First-principles data

## bare W(110) vs. a-SiO$_2$ (4.1 OH/nm²), initial uptake of MoOCl4 after the inhibitor aniline (100 Pa; a full layer wherever it stays), precursor at 10 Pa
transition-state theory on rev-vdW-DF2//r2SCAN+rVV10 (no better than guessing on published processes) results
remark: this method missed its lab check on sticking probabilities; first steps on ideal surfaces, not a film's selectivity; one patch of a glass that a learned potential made; the slab has a lower form; this approach missed its lab check on selectivity; uptake on W(110) may be too high
log10 of the uptake rate on W(110) over that on SiO2 (250 °C): 2.3
log10 of the uptake rate on W(110) over that on SiO2 (400 °C): 2.9
log10 of the uptake rate on W(110) over that on SiO2 (550 °C): 3.2